Computed values

AuAlSiSe4 [I-4, tetragonal] | r²SCAN (remark: without LO-TO splitting) | highest optical phonon frequency at Γ 418 1/cm
V-Ga compound V5Ga [Cmmm, orthorhombic] | optB86b-vdW | computed energy band gap 0.00 eV
Ta2Nb2CN [Pm, monoclinic] | PET-OMAD-S (machine-learned potential) | arithmetic mean of the Voigt and Reuss shear moduli 86.78 GPa | Hill-averaged Young's modulus 230.9 GPa | isotropic Poisson ratio (VRH) 0.330 | polycrystalline longitudinal sound velocity 5.390 km s⁻¹ | polycrystalline shear wave velocity 2.713 km s⁻¹ | Debye temperature ΘD from the average sound velocity 380.7 K
La-Cu-Al compound LaCuAl [P-62m, hexagonal] | r²SCAN | volumetric mass density 5.941 g cm⁻³ | avg. NN distance rNN 2.830 angstrom | unit-cell parameter a 7.295 angstrom | unit cell dimension c 4.175 angstrom | mean distance between the Cu site and its first-shell neighbors 2.900 angstrom
hexagonal niobium diboride, biaxially strained by +1.6% in the (10-10) plane | vdW-DF3-opt2 | lowest zone-center optical phonon frequency (negative if imaginary) 383.3 1/cm
Ca2SnO4 (dicalcium stannate) [Pnma, orthorhombic] | r2SCAN+D3(BJ) | lowest zone-center optical phonon frequency (negative if imaginary) 53.49 1/cm | direction-averaged optical dielectric constant 3.301 | long-wavelength index of refraction (isotropic average) 1.817
Au2AsPO8 [C2, monoclinic] | GGA-PBEsol | lowest zone-center optical phonon frequency (negative if imaginary) 87.51 1/cm | direction-averaged optical dielectric constant 4.152 | long-wavelength index of refraction (isotropic average) 2.038
SrMgZn [P4/nmm] | PET-OMat-S (machine-learned potential) | arithmetic mean of the Voigt and Reuss shear moduli 12.37 GPa | Hill-averaged Young's modulus 31.92 GPa | stiffness matrix element C11 35.83 GPa | stiffness matrix element C12 25.00 GPa | stiffness matrix element C13 18.77 GPa | stiffness matrix element C33 33.25 GPa